Computed values

ZrSi3O8 [Cmmm], neutral O vacancy (next to 3 Si), 24-atom cell by GW (G₀W₀@HSE06) (remark: doubtful) -> theoretical largest E_g near the Fermi energy 3.219 eV
KNaTa2O6 [Amm2], neutral Na vacancy, 40-atom cell, from the pure elements by MACE-MPA-0 (machine-learned potential) -> ΔE_f 3.18 eV
Th2S2SeH2, Te substituting for Se in a sheet, 1 in 4 by rMS-RPBEl (remark: doubtful: it includes the strain energy of another functional's geometry) -> substitution energy 0.85 eV
Cd1 Sn1 Te4 Zn2 [C2/m, monoclinic] by PET-OMat-S (machine-learned potential) (remark: without LO-TO splitting) -> maximum zone-center phonon frequency (no LO-TO splitting) 139 cm^-1